| formula | symmetry | system | method | result | experiment |
|---|---|---|---|---|---|
| β-Si3N4 | - | - | r²SCAN | lattice parameter along the a axis 7.605 Å; unit-cell edge length c 2.906 Å | a = 7.606, c = 2.909 Å (β) |
| diamond cubic Si | Fd-3m | Cr–B defect pair (Cr_i–B_Si), charge 0, spin 5/2, about C3v symmetry, nucleus: Si with 4 Si at 2.36 to 2.41 Å and 1 Cr at 2.79 Å, 2.79 Å from the atom with the most spin, mean of 3 alike | r²SCAN on HSE06 geometries | site spin magnetisation (Voronoi-cell integration) 0.059 electrons | - |